| Crystal | System | Method | Remark | Result |
|---|---|---|---|---|
| H_i near the a-HfO2/a-In3GaZn2O8 interface | host a-In3GaZn2O8, depth from interface 1: 6.3 Å, bonded neighbors: 1 O at q = +1, 2 In at q = -1 | HISS | one site in one model; a metastable level in HSE06; its depth differs with its charge; the same calculation in HSE06 missed its lab check | transition level above valence band of amorphous In3GaZn2O8 (0/-1) 1.63 eV |
| W on In's site with added H near the interface of amorphous Al2O3 on amorphous In3GaZn2O8 | 6.5 Å into the amorphous In3GaZn2O8 from interface 1 | HISS | one site in one model; the glass itself may hold the carrier; the same calculation in HSE06 missed its lab check | transition level above valence band of amorphous In3GaZn2O8 (+4/+3) 2.20 eV |